Computed values

PBEsol on HSE06 geometries predicts that Al on Si's site next to As on Si's site in α-quartz SiO2 in P3221 (charge +1, spin 1/2, about C1 symmetry, nucleus: O with 1 Si at 1.61 Å and 1 Al at 1.70 Å, 2.72 Å from the atom with the most spin) (remark: HSE06, which gave the structure, may spread the hole too far) has a ¹⁷O hyperfine coupling (Axx + Ayy + Azz)/3 of -8.16 MHz, a ¹⁷O dipolar hyperfine coupling T (A∥ = a_iso + 2T) of -21.5 MHz, an electric quadrupole interaction constant eQV_zz/h of O-17 of -2.62 MHz and a N↑ − N↓ in the atom's Voronoi cell of 0.140 electrons.
HSE06 hybrid DFT gives a copper dopant on a hafnium site in m-HfO2 (charge +1, spin 1, about C1 symmetry, nucleus: O with 1 Cu at 1.84 Å and 2 Hf at 2.32 to 2.41 Å, with the most spin) (remark: a lower, rearranged state exists; the ground state is unsure) a ¹⁷O hyperfine coupling (Axx + Ayy + Azz)/3 of -31.9 MHz, a ¹⁷O dipolar hyperfine coupling T (A∥ = a_iso + 2T) of -63.4 MHz, an electric quadrupole interaction constant eQV_zz/h of O-17 of -12.5 MHz, an EFG asymmetry parameter η of 0.66, a N↑ − N↓ in the atom's Voronoi cell of 0.896 electrons and a site-projected net spin of s character (PAW sphere) of 0.014 electrons.